First-principles data

[r²SCAN+rVV10] organosilicate glass (SiCOH) with two methyl groups to three Si (modelled as Si27C18O45H54), one Xe atom, at one cell's bottleneck, centred 2.39 Å from the nearest atom of the undisturbed glass, closest contact Xe to H 2.91 Å (remark: the glass is a bond-switching model): length of the hop over the barrier = 5.7 Å, largest net move of an atom of the glass in the hop over the barrier = 1.6 Å, barrier of that single hop from its shallower side (at coarser settings) = 0.33 eV, barrier of that single hop from its deeper side (at coarser settings) = 0.64 eV
[r²SCAN+rVV10] non-crystalline silicon oxycarbide containing 9 atom % C but no H (simulation cell Si₄₂C₁₀O₆₄), one H2O molecule, diffusion bottleneck of a single cell, in an Si14C2O12 ring, centered 2.95 Å from the closest atom of the guest-free glass, closest contact d(H–O) = 2.17 Å (remark: the glass is a bond-switching model; for the intact gas, which may also react with the glass): length of the hop over the barrier = 3.7 Å, largest net move of an atom of the glass in the hop over the barrier = 0.3 Å, barrier of that single hop from its shallower side (at coarser settings) = 0.07 eV, barrier of that single hop from its deeper side (at coarser settings) = 0.20 eV
[r²SCAN+rVV10] densified a-SiO₂, one Kr atom, diffusion bottleneck of a single cell, in an Si9O9 ring, centered 1.43 Å from the closest atom of the guest-free glass, closest contact d(Kr–O) = 2.59 Å (remark: the glass is a bond-switching model): length of the hop over the barrier = 7.7 Å, largest net move of an atom of the glass in the hop over the barrier = 0.4 Å, barrier of that single hop from its shallower side (at coarser settings) = 3.06 eV, barrier of that single hop from its deeper side (at coarser settings) = 3.10 eV
[r²SCAN+rVV10] F-doped silicon oxide (SiOF) with 7 at.% F (amorphous Si₃₆F₈O₆₈ model), one Kr atom, at the diffusion-path bottleneck for a single cell, surrounding ring of 11 Si and 11 O, nearest atom of the undisturbed glass 1.65 Å from the centre, closest gas–glass pair Kr–F at 2.71 Å (remark: the glass is a bond-switching model): length of the hop over the barrier = 2.8 Å, largest net move of an atom of the glass in the hop over the barrier = 1.5 Å, barrier of that single hop from its shallower side (at coarser settings) = 0.15 eV, barrier of that single hop from its deeper side (at coarser settings) = 0.38 eV
[r²SCAN+rVV10] organosilicate glass (SiCOH) with CH2 as a quarter of its bridges (modelled as Si32C16O48H32), one triplet O2 molecule, at one cell's bottleneck, centred 1.78 Å from the nearest atom of the undisturbed glass, closest contact O to H 2.22 Å (remark: the glass is a bond-switching model; the search can miss sites where the gas takes an electron or reacts): length of the hop over the barrier = 7.5 Å, largest net move of an atom of the glass in the hop over the barrier = 0.5 Å, barrier of that single hop from its shallower side (at coarser settings) = 0.23 eV, barrier of that single hop from its deeper side (at coarser settings) = 0.26 eV
[r²SCAN+rVV10] hydrogenated amorphous carbon (a-C:H, 36 at.% H, C₉₆H₅₄ cell), one H2O molecule, bottleneck in one glass model, ring made of 21 carbon atoms, centred 1.31 Å from the nearest unperturbed host atom, closest guest–host contact H–C at 1.73 Å (remark: the glass is a bond-switching model; for the intact gas, which may also react with the glass): length of the hop over the barrier = 4.3 Å, largest net move of an atom of the glass in the hop over the barrier = 0.2 Å, barrier of that single hop from its shallower side (at coarser settings) = 1.13 eV, barrier of that single hop from its deeper side (at coarser settings) = 1.40 eV
[r²SCAN+rVV10] a-SiC:H with 42 at.% H (modeled as Si₄₀C₄₄H₆₀), one N2 molecule, at the diffusion-path bottleneck for a single cell, surrounding ring of 9 Si and 9 C, nearest atom of the undisturbed glass 1.51 Å from the centre, closest gas–glass pair N–H at 1.86 Å (remark: the glass is a bond-switching model; the top is approximate, as no saddle converged): length of the hop over the barrier = 6.0 Å, largest net move of an atom of the glass in the hop over the barrier = 2.3 Å, barrier of that single hop from its shallower side (at coarser settings) = 1.31 eV, barrier of that single hop from its deeper side (at coarser settings) = 2.29 eV
[r²SCAN+rVV10] a-SiOCN (11 at.% H, Si₄₀O₄₀N₁₈C₁₀H₁₄ supercell), one H2O molecule, at one cell's bottleneck, in a ring of 9 Si, 2 C, 2 N and 5 O atoms, centred 2.24 Å from the nearest atom of the undisturbed glass, closest contact O to H 2.26 Å (remark: the glass is a bond-switching model; for the intact gas, which may also react with the glass): length of the hop over the barrier = 4.8 Å, largest net move of an atom of the glass in the hop over the barrier = 1.9 Å, barrier of that single hop from its shallower side (at coarser settings) = 0.22 eV, barrier of that single hop from its deeper side (at coarser settings) = 0.64 eV
[r²SCAN+rVV10] amorphous HfO2, one N2 molecule, at one cell's bottleneck, centred 1.59 Å from the nearest atom of the undisturbed glass, closest contact N to Hf 2.22 Å (remark: a learned potential made the glass; bonds of the glass change; for the intact gas, which may also react with the glass; the gas only turns or shifts at the saddle; a lower path may be missing): length of the hop over the barrier = 0.1 Å, largest net move of an atom of the glass in the hop over the barrier = 1.2 Å, barrier of that single hop from its shallower side (at coarser settings) = 0.07 eV, barrier of that single hop from its deeper side (at coarser settings) = 0.46 eV
[r²SCAN+rVV10] amorphous TiO2, one Ne atom, at one cell's bottleneck, in a ring of 7 Ti and 7 O atoms, centred 1.62 Å from the nearest atom of the undisturbed glass, closest contact Ne to O 2.18 Å (remark: a learned potential made the glass; bonds of the glass change; the barrier is only a lower bound for its path): length of the hop over the barrier = 2.2 Å, largest net move of an atom of the glass in the hop over the barrier = 0.8 Å, barrier of that single hop from its shallower side (at coarser settings) = 0.11 eV, barrier of that single hop from its deeper side (at coarser settings) = 0.12 eV
[r²SCAN+rVV10] hydrogenated silicon nitride glass (SiN:H, H atomic fraction 20%) represented by Si₄₄N₆₂H₂₆, one Ar atom, at the diffusion-path bottleneck for a single cell, surrounding ring of 7 Si and 7 N, nearest atom of the undisturbed glass 1.12 Å from the centre, closest gas–glass pair Ar–H at 2.01 Å (remark: the glass is a bond-switching model): length of the hop over the barrier = 6.1 Å, largest net move of an atom of the glass in the hop over the barrier = 1.4 Å, barrier of that single hop from its shallower side (at coarser settings) = 3.68 eV, barrier of that single hop from its deeper side (at coarser settings) = 3.82 eV
[r²SCAN+rVV10] sp²-bonded amorphous BN, one Ar atom, at the bottleneck of one cell, in a ring of 8 B and 8 N atoms, centered 1.28 Å from the nearest atom of the unperturbed glass, shortest contact Ar–B 2.43 Å (remark: the glass is a bond-switching model; bonds of the glass change): length of the hop over the barrier = 7.7 Å, largest net move of an atom of the glass in the hop over the barrier = 0.2 Å, barrier of that single hop from its shallower side (at coarser settings) = 1.82 eV, barrier of that single hop from its deeper side (at coarser settings) = 2.32 eV